1. Ca1 Co1 O1 S1 (space group Cmc2_1), point defect Co_{i}[0], simulation box of 32 atoms: Hartree-Fock total spin magnetic moment of the cell 3 μ_B, maximum site-projected spin moment 2.737 μ_B
2. zircon-type lanthanum vanadate, point defect Pt_{V}, dopant: Pt, 25%: DFT-PBEsol total spin magnetic moment of the cell 1 μ_B, maximum site-projected spin moment 0.298 μ_B
3. Ga2AlN3 (space group P-4m2), C substituting for N (site 1 of 3), 1 in 24: DFT-PBEsol (remark: doubtful) total spin magnetic moment of the cell 0.333 μ_B, maximum site-projected spin moment 0.119 μ_B
4. Cr1 S3 Sc1 (space group R-3), point defect Lu_{Sc}, 1-in-6 replacement: DFT-r2SCAN total spin magnetic moment of the cell 18 μ_B, maximum site-projected spin moment 2.881 μ_B
5. 1T-PtS2 (space group P-3m1), Sb substituting for S, 1 in 18: DFT (LDA) (remark: doubtful) total spin magnetic moment of the cell 0.074 μ_B, maximum site-projected spin moment 0.007 μ_B
6. Cd3 Mg3 S1 Te5 (space group P3m1), point defect In_{Cd} (next to 3 S and 1 Te), 1-in-12 replacement: r²SCAN+D3(BJ) (remark: doubtful: the moment doesn't fit the electron count, so bands are partly filled on this k-mesh) total spin magnetic moment of the cell 0.556 μ_B, maximum site-projected spin moment 0.136 μ_B
7. cubic barium stannate, point defect Zn_{Sn}, 1-in-8 replacement: r²SCAN+D3(BJ) total spin magnetic moment of the cell 2 μ_B, maximum site-projected spin moment 0.171 μ_B
8. CoS2Cl2 (space group C2/m), N substituting for S (3-fold site), 1 in 12: DFT-PBEsol (remark: doubtful: the moment doesn't fit the electron count, so bands are partly filled on this k-mesh) total spin magnetic moment of the cell 0.874 μ_B, maximum site-projected spin moment 0.224 μ_B
9. Ba2 O9 V3 (space group P2_1), point defect Ge_{O} (site 7 of 9), 1-in-18 replacement: optB86b-vdW total spin magnetic moment of the cell 2 μ_B, maximum site-projected spin moment 1.504 μ_B
10. stannite CuMn2InSe4, point defect Cu_{Mn}[0], simulation box of 32 atoms: DFT-r2SCAN total spin magnetic moment of the cell 4 μ_B, maximum site-projected spin moment 4.375 μ_B
11. Cd1 S3 Zn2 (space group Cm), point defect Ag_{Cd} (site 2 of 2), 1-in-6 replacement: DFT-r2SCAN (remark: doubtful: the moment doesn't fit the electron count, so bands are partly filled on this k-mesh) total spin magnetic moment of the cell 0.677 μ_B, maximum site-projected spin moment 0.123 μ_B
12. ZrVI6 (space group P-31m), neutral I vacancy, 24-atom cell: PBEsol+SOC (remark: not the ground state) total spin magnetic moment of the cell 7.998 μ_B, maximum site-projected spin moment 2.475 μ_B, magnitude of the largest atomic orbital magnetic moment 0.047 μ_B